DFT-LDA run on Sn2PtSe6 (R-3) (remark: doubtful: it includes the strain energy of another functional's geometry) finished: excess enthalpy over a mechanical mixture of P-3m1 PtSe2 and P-3m1 SnSe2 = -42.42 meV/atom
PET-OMat-S (machine-learned potential) run on SnPt2Se6 (R-3) (remark: doubtful: it includes the strain energy of another functional's geometry) finished: excess enthalpy over a mechanical mixture of P-3m1 PtSe2 and P-3m1 SnSe2 = -14.84 meV/atom